According to PET-OMat-S (machine-learned potential), HfWN2 (space group P-6m2) has a volume per atom of 11.0 Å^3/atom.
At the PBEsol+D3 level, the (11-20) surface of InGaSb2 (space group P3m1) (4.5 Å film) shows a surface energy σ of 0.53 J/m^2.
At the PBEsol level, cubic antiperovskite Ca3SiO (remark: doubtful) shows an arithmetic mean of the Voigt and Reuss shear moduli of 55.54 GPa, an E_VRH of 130.9 GPa, a C11 of 141.1 GPa, a C12 of 31.42 GPa, a C44 of 56.02 GPa and a Poisson's ratio (Voigt–Reuss–Hill average) of 0.179.
According to PBE, Hf4PtCd (space group C2/m) has an average DOS within approximately ±0.2 eV of the Fermi level of 0.606 states/eV per atom.
According to PBE, a neutral Ge vacancy (site 3 of 5) in Ge4Si (space group Imm2) (30-atom cell) has a computed electronic gap between occupied and empty levels of 0.000 eV.
At the LDA level, a freestanding sheet of BiSbSTe2 (space group R3m) (1L) (remark: doubtful: it includes the strain energy of another functional's geometry) shows an E_form of -0.15 eV/atom.
According to PBEsol, cadmium at the aluminum position (Cd_Al) in Rh3Al (space group P6_3/mmc) (1/6 substitution) has an average DOS within approximately ±0.4 eV of the Fermi level of 1.030 states/eV per atom.
According to PBEsol, the (11-20) surface of ZrNb3C4 (space group R-3m) (4.8 Å film) has a workfunction of 3.84 eV.